Computed values

clean Rh(111) surface, surface Rh atom (bonded to 9 Rh, and to Si of the adsorbate; level with the adsorbate-free surface's top heavy atom; one of 2 alike) beside the adsorbed product of the step SiH2Cl* → SiH2* + Cl* (earlier: SiH2Cl2 dissociates at its bond to Cl), surface coverage 1.01 nm⁻² by r²SCAN+rVV10 (remark: the product may have lower forms) → shortest Rh–Rh bond length 2.62 angstrom, maximum bond distance r_max(Rh–Rh) 2.80 angstrom, Rh–Si bond length to the adsorbate 2.28 angstrom